First-principles data

When NF3 on pristine rutile-type TiO2(110) (0.87 intact molecules per nm²) is calculated with r²SCAN+rVV10, the surface distortion energy is 0.03 eV, the adsorbate contribution to the deformation energy is 0.02 eV, the interaction energy of the deformed adsorbate and surface is -0.55 eV, the nonlocal dispersion component of E_ads is -0.23 eV, the ΔZPVE upon adsorption is 0.04 eV and the highest harmonic wavenumber of the adsorbate is 1078 cm-1.
When AsH3 adsorbate on the clean (111) surface of platinum (0.94 intact molecules per nm²) is calculated with r²SCAN+rVV10 (remark: at best metastable, as a reacted form is lower in r2SCAN+rVV10), the surface distortion energy is 0.07 eV, the adsorbate contribution to the deformation energy is 0.16 eV, the interaction energy of the deformed adsorbate and surface is -1.82 eV, the nonlocal dispersion component of E_ads is -0.28 eV, the ΔZPVE upon adsorption is 0.08 eV and the highest harmonic wavenumber of the adsorbate is 2261 cm-1.
We ran r²SCAN+rVV10 on Mo(C6H6)2 on partially silylated alpha-cristobalite SiO2(101) with 2.4 OSiMe3 and 2.4 OH per nm² (0.61 intact molecules per nm²) (remark: one of several forms of this termination) and found that its surface distortion energy is 0.02 eV, its adsorbate contribution to the deformation energy is 0.01 eV, its interaction energy of the deformed adsorbate and surface is -0.56 eV and its nonlocal dispersion component of E_ads is -0.38 eV.
When RuCp2 adsorbed on hydroxylated monoclinic HfO2(-111), with 2.3 terminal OH and 2.3 bridging OH per nm² (0.76 intact molecules per nm²) is calculated with r²SCAN+rVV10, the surface distortion energy is 0.12 eV, the adsorbate contribution to the deformation energy is 0.02 eV, the interaction energy of the deformed adsorbate and surface is -0.96 eV and the nonlocal dispersion component of E_ads is -0.48 eV.
When SiPh(OMe)3 adsorbed on bare Cu(111) (0.67 intact molecules per nm²) is calculated with r²SCAN+rVV10, the surface distortion energy is 0.08 eV, the adsorbate contribution to the deformation energy is 0.15 eV, the interaction energy of the deformed adsorbate and surface is -1.72 eV and the nonlocal dispersion component of E_ads is -0.99 eV.
When AlEt3 adsorbed on a free monolayer of h-BN (0.74 intact molecules per nm²) is calculated with r²SCAN+rVV10, the surface distortion energy is 0.04 eV, the adsorbate contribution to the deformation energy is 0.05 eV, the interaction energy of the deformed adsorbate and surface is -0.79 eV and the nonlocal dispersion component of E_ads is -0.43 eV.
When BuNH2 adsorbed on TiN(111), with a full layer of O in the places of the next N (coverage 1.08 per nm², intact) is calculated with r²SCAN+rVV10 (remark: an idealized termination; a bond of the surface opens), the surface distortion energy is 1.40 eV, the adsorbate contribution to the deformation energy is 0.09 eV, the interaction energy of the deformed adsorbate and surface is -2.62 eV and the nonlocal dispersion component of E_ads is -0.32 eV.
We ran r²SCAN+rVV10 on H2S adsorbed on the (10-10) face of β-Si3N4 carrying 4.5 × 10¹⁴ cm⁻² NH2 and 4.5 × 10¹⁴ cm⁻² NH (0.76 intact molecules per nm²) and found that its surface distortion energy is 0.10 eV, its adsorbate contribution to the deformation energy is 0.01 eV, its interaction energy of the deformed adsorbate and surface is -0.55 eV, its nonlocal dispersion component of E_ads is -0.17 eV, its ΔZPVE upon adsorption is 0.06 eV and its highest harmonic wavenumber of the adsorbate is 2623 cm-1.
When Si(OEt)4 adsorbed on hydroxylated bixbyite Y2O3(111), with 3.1 bridging OH per nm² (0.52 intact molecules per nm²) is calculated with r²SCAN+rVV10, the surface distortion energy is 0.49 eV, the adsorbate contribution to the deformation energy is 2.56 eV, the interaction energy of the deformed adsorbate and surface is -5.67 eV and the nonlocal dispersion component of E_ads is -0.75 eV.
When SiH2(NEt2)2 adsorbed on Si(111), with one H on each top Si atom (0.65 intact molecules per nm²) is calculated with r²SCAN+rVV10, the surface distortion energy is 0.01 eV, the adsorbate contribution to the deformation energy is 0.06 eV, the interaction energy of the deformed adsorbate and surface is -0.58 eV and the nonlocal dispersion component of E_ads is -0.46 eV.
When BuPO3H2 adsorbed on bare β-Mo2N(001) (0.69 intact molecules per nm²) is calculated with r²SCAN+rVV10 (remark: partly dissociated, with a bond stretched by over 18%; the surface is metastable, as it has a lower form; at best metastable, as a reacted form is lower in r2SCAN+rVV10), the surface distortion energy is 0.41 eV, the adsorbate contribution to the deformation energy is 6.04 eV, the interaction energy of the deformed adsorbate and surface is -9.32 eV and the nonlocal dispersion component of E_ads is -0.66 eV.
We ran r²SCAN+rVV10 on 1,2,4-triazole adsorbed on bare α-MoO3(010) (coverage 0.77 per nm², intact) and found that its surface distortion energy is 0.04 eV, its adsorbate contribution to the deformation energy is 0.00 eV, its interaction energy of the deformed adsorbate and surface is -0.43 eV and its nonlocal dispersion component of E_ads is -0.21 eV.
We ran r²SCAN+rVV10 on SiH4 on the clean TiO2-terminated tetragonal SrTiO3(001) surface (0.83 intact molecules per nm²) (remark: the real surface's reconstruction is left out) and found that its surface distortion energy is 0.90 eV, its adsorbate contribution to the deformation energy is 2.47 eV, its interaction energy of the deformed adsorbate and surface is -4.76 eV, its nonlocal dispersion component of E_ads is -0.22 eV, its ΔZPVE upon adsorption is 0.12 eV and its highest harmonic wavenumber of the adsorbate is 2208 cm-1.
We ran r²SCAN+rVV10 on pyrrole adsorbed on bare RuO2(110) (0.85 intact molecules per nm²) (remark: the slab's magnetism is unchecked; the slab's magnetism is probably much exaggerated) and found that its surface distortion energy is 2.28 eV, its adsorbate contribution to the deformation energy is 3.91 eV, its interaction energy of the deformed adsorbate and surface is -8.21 eV and its nonlocal dispersion component of E_ads is -0.57 eV.
We ran r²SCAN+rVV10 on (benzene)(1,3-cyclohexadiene)ruthenium adsorbed on bare W(110) (0.88 intact molecules per nm²) (remark: partly dissociated, with a bond stretched by over 18%) and found that its surface distortion energy is 0.37 eV, its adsorbate contribution to the deformation energy is 7.04 eV, its interaction energy of the deformed adsorbate and surface is -11.13 eV and its nonlocal dispersion component of E_ads is -1.34 eV.
We ran r²SCAN+rVV10 on CO/c-TaN(100), clean surface, distorted (0.65 intact molecules per nm²) (remark: the thin slab distorts; the surface is metastable, as it has a lower form; at best metastable, as a reacted form is lower in r2SCAN+rVV10; a bond of the surface opens) and found that its surface distortion energy is 3.97 eV, its adsorbate contribution to the deformation energy is 0.42 eV, its interaction energy of the deformed adsorbate and surface is -7.01 eV, its nonlocal dispersion component of E_ads is -0.26 eV, its ΔZPVE upon adsorption is 0.13 eV and its highest harmonic wavenumber of the adsorbate is 2200 cm-1.